DFT results

HSE predicts that the Sc<sub>Hf</sub>-Mg<sub>Hf</sub> associate in monoclinic hafnia (minimum-energy configuration at every charge state) (remark: the supercell may bias an open shell's anisotropy; its two charges lie on unlike sites or axes; not checked against measurements) has a transition level above the valence band top at a hydrostatic volume change of -1.5% (0/-1) of 1.000 eV, a transition level above the valence band top at a hydrostatic volume change of +1.5% (0/-1) of 1.049 eV, a transition level above the valence band top at -2% biaxial strain in the (001) plane (0/-1) of 1.064 eV, a transition level above the valence band top at +2% biaxial strain in the (001) plane (0/-1) of 1.017 eV, a transition level above the valence band top at -1% strain under uniaxial stress along [100] (0/-1) of 1.024 eV and a transition level above the valence band top at +1% strain under uniaxial stress along [100] (0/-1) of 1.008 eV. HSE gives the V<sub>Si</sub>-Se<sub>Si</sub> associate in silicon (minimum-energy configuration at every charge state) (remark: the spin is unsure) a transition level above the valence band top at a hydrostatic volume change of -1.5% (+1/0) of 0.585 eV, a transition level above the valence band top at a hydrostatic volume change of +1.5% (+1/0) of 0.562 eV, a transition level above the valence band top at -2% biaxial strain in the (001) plane in the most favourable orientation (+1/0) of 0.709 eV, a transition level above the valence band top at +2% biaxial strain in the (001) plane in the most favourable orientation (+1/0) of 0.475 eV, a transition level above the valence band top at -1% strain under uniaxial stress along [110] in the most favourable orientation (+1/0) of 0.633 eV and a transition level above the valence band top at +1% strain under uniaxial stress along [110] in the most favourable orientation (+1/0) of 0.559 eV. HSE predicts that Al on Si's site next to Ti on Hf's site in HfSiO4 in I41/amd (in its lowest form at each charge) (remark: the supercell may bias an open shell's anisotropy; not checked against measurements) has a transition level above the valence band top at a hydrostatic volume change of -1.5% (+1/0) of 0.306 eV, a transition level above the valence band top at a hydrostatic volume change of +1.5% (+1/0) of 0.320 eV, a transition level above the valence band top at -2% biaxial strain in the (001) plane (+1/0) of 0.315 eV, a transition level above the valence band top at +2% biaxial strain in the (001) plane (+1/0) of 0.299 eV, a transition level above the valence band top at -1% strain under uniaxial stress along [100] in the most favourable orientation (+1/0) of 0.305 eV and a transition level above the valence band top at +1% strain under uniaxial stress along [100] in the most favourable orientation (+1/0) of 0.305 eV. HSE predicts that the P<sub>C</sub>-Be<sub>Si</sub> associate in 4H-silicon carbide (minimum-energy configuration at every charge state) (remark: the spin is unsure; not checked against measurements) has a transition level above the valence band top at a hydrostatic volume change of -1.5% (+1/0) of 0.224 eV, a transition level above the valence band top at a hydrostatic volume change of +1.5% (+1/0) of 0.168 eV, a transition level above the valence band top at -2% biaxial strain in the (001) plane (+1/0) of 0.276 eV, a transition level above the valence band top at -1% strain under uniaxial stress along [100] in the most favourable orientation (+1/0) of 0.188 eV and a transition level above the valence band top at +1% strain under uniaxial stress along [100] in the most favourable orientation (+1/0) of 0.177 eV. HSE predicts that the V<sub>O</sub>-Ga<sub>Al</sub> associate in α-aluminum oxide in R-3c (minimum-energy configuration at every charge state) (remark: its two charges lie on unlike sites or axes; not checked against measurements) has a transition level above the valence band top at a hydrostatic volume change of -1.5% (+2/0) of 3.165 eV, a transition level above the valence band top at a hydrostatic volume change of +1.5% (+2/0) of 3.288 eV, a transition level above the valence band top at -2% biaxial strain in the (001) plane (+2/0) of 3.023 eV, a transition level above the valence band top at +2% biaxial strain in the (001) plane (+2/0) of 3.221 eV, a transition level above the valence band top at -1% strain under uniaxial stress along [100] in the most favourable orientation (+2/0) of 3.175 eV and a transition level above the valence band top at +1% strain under uniaxial stress along [100] in the most favourable orientation (+2/0) of 3.209 eV. HSE gives the Zn<sub>Al</sub>-Mg<sub>Al</sub> associate in aluminum nitride (minimum-energy configuration at every charge state) (remark: not checked against measurements) a transition level above the valence band top at a hydrostatic volume change of -1.5% (0/-1) of 0.593 eV, a transition level above the valence band top at a hydrostatic volume change of +1.5% (0/-1) of 0.605 eV, a transition level above the valence band top at -2% biaxial strain in the (001) plane (0/-1) of 0.824 eV, a transition level above the valence band top at +2% biaxial strain in the (001) plane (0/-1) of 0.393 eV, a transition level above the valence band top at -1% strain under uniaxial stress along [100] in the most favourable orientation (0/-1) of 0.664 eV and a transition level above the valence band top at +1% strain under uniaxial stress along [100] in the most favourable orientation (0/-1) of 0.588 eV. HSE predicts that Ir on Ga's site in beta-Ga2O3 in C2/m (in its lowest form at each charge) (remark: the supercell may bias an open shell's anisotropy; not checked against measurements) has a transition level above the valence band top at a hydrostatic volume change of -1.5% (+2/+1) of 1.057 eV, a transition level above the valence band top at a hydrostatic volume change of +1.5% (+2/+1) of 1.078 eV, a transition level above the valence band top at -2% biaxial strain in the (001) plane (+2/+1) of 1.075 eV, a transition level above the valence band top at +2% biaxial strain in the (001) plane (+2/+1) of 0.978 eV, a transition level above the valence band top at -1% strain under uniaxial stress along [100] (+2/+1) of 1.079 eV and a transition level above the valence band top at +1% strain under uniaxial stress along [100] (+2/+1) of 1.055 eV. HSE predicts that the V<sub>P</sub>-Si<sub>In</sub> associate in indium(III) phosphide (minimum-energy configuration at every charge state) has a transition level above the valence band top at a hydrostatic volume change of -1.5% (+1/0) of 0.723 eV, a transition level above the valence band top at -1% strain under uniaxial stress along [110] in the most favourable orientation (+1/0) of 0.675 eV and a transition level above the valence band top at +1% strain under uniaxial stress along [110] in the most favourable orientation (+1/0) of 0.722 eV. HSE gives the Li<sub>i</sub>-Ga<sub>As</sub> associate in gallium(III) arsenide (minimum-energy configuration at every charge state) (remark: the spin is unsure) a transition level above the valence band top at a hydrostatic volume change of -1.5% (+1/0) of 0.152 eV, a transition level above the valence band top at a hydrostatic volume change of +1.5% (+1/0) of 0.208 eV, a transition level above the valence band top at +2% biaxial strain in the (001) plane in the most favourable orientation (+1/0) of 0.096 eV, a transition level above the valence band top at -1% strain under uniaxial stress along [110] in the most favourable orientation (+1/0) of 0.119 eV and a transition level above the valence band top at +1% strain under uniaxial stress along [110] in the most favourable orientation (+1/0) of 0.162 eV. HSE predicts that the H<sub>i</sub>-Ca<sub>La</sub> associate in rhombohedral LAO in R-3c (minimum-energy configuration at every charge state) (remark: rough, as the host's stress is far from linear; the supercell may bias an open shell's anisotropy; not checked against measurements) has a transition level above the valence band top at a hydrostatic volume change of -1.5% (+1/0) of 0.156 eV, a transition level above the valence band top at a hydrostatic volume change of +1.5% (+1/0) of 0.189 eV and a transition level above the valence band top at +2% biaxial strain in the (001) plane (+1/0) of 0.163 eV. HSE predicts that the Al<sub>Si</sub>-Al<sub>Si</sub> associate in quartz (silicon dioxide) in P3<sub>2</sub>21 (minimum-energy configuration at every charge state) (remark: the supercell may bias an open shell's anisotropy; not checked against measurements) has a transition level above the valence band top at a hydrostatic volume change of -1.5% (0/-1) of 1.137 eV, a transition level above the valence band top at a hydrostatic volume change of +1.5% (0/-1) of 1.170 eV, a transition level above the valence band top at -2% biaxial strain in the (001) plane (0/-1) of 1.046 eV, a transition level above the valence band top at +2% biaxial strain in the (001) plane (0/-1) of 1.238 eV, a transition level above the valence band top at -1% strain under uniaxial stress along [100] in the most favourable orientation (0/-1) of 1.159 eV and a transition level above the valence band top at +1% strain under uniaxial stress along [100] in the most favourable orientation (0/-1) of 1.180 eV. HSE gives Cl on O's site next to Nb on Zr's site in monoclinic ZrO2 in P21/c (in its lowest form at each charge) (remark: the supercell may bias an open shell's anisotropy; not checked against measurements) a transition level above the valence band top at a hydrostatic volume change of -1.5% (0/-1) of 5.069 eV, a transition level above the valence band top at a hydrostatic volume change of +1.5% (0/-1) of 4.999 eV, a transition level above the valence band top at -2% biaxial strain in the (001) plane (0/-1) of 5.078 eV, a transition level above the valence band top at +2% biaxial strain in the (001) plane (0/-1) of 5.000 eV, a transition level above the valence band top at -1% strain under uniaxial stress along [100] (0/-1) of 5.065 eV and a transition level above the valence band top at +1% strain under uniaxial stress along [100] (0/-1) of 4.985 eV.